Pd₃CoB₄ (Pm) | PET-OMat-S (machine-learned potential) | shear modulus (Hill average) 56.52 GPa | Young's modulus (Hill average) 155.4 GPa | Poisson's ratio (Hill average) 0.375 | longitudinal speed of sound in a polycrystal 5.677 km/s | transverse speed of sound in a polycrystal 2.541 km/s | elastic Debye temperature 396.2 K